hexagonal Be4OF6 (space group P6mm, #183) by r²SCAN+rVV10 => V/N 11 Å³/atom
triclinic NaBeBO3 (space group P-1, #2) by DFT-r2SCAN => V/N 10 Å³/atom
Ta4VGeC4 (space group P3m1), no spin by DFT-r2SCAN => V/N 12 Å³/atom
Mn6ZnGaC2 (space group Fm-3m) by DFT-r2SCAN => V/N 13 Å³/atom